At the PBE (216 sites) level, the charge-neutral VV defect with three tin atoms in side positions in 3C-SiC strained by (+0.4, −2, −2)% shows a zero-field splitting D of 1374 MHz, a rhombic splitting E of 7.51 MHz, a contact coupling a of ¹³C at C1 of 99.7 MHz and a dipolar coupling b of ¹³C at C1 of 19.6 MHz.